Computed values

## Cd3S2Se in P3m1
HSE06 hybrid DFT results
calculated lowest direct bandgap: 1.535 eV

## TaTi3Si3Ge in Pmm2, +2.4% biaxial strain in the (001) plane, other dimensions held
MACE-MPA-0 (machine-learned potential) results
strain energy: 13.02 meV per atom
average in-plane stress (σ_xx + σ_yy)/2 (tensile > 0): 5.325 GPa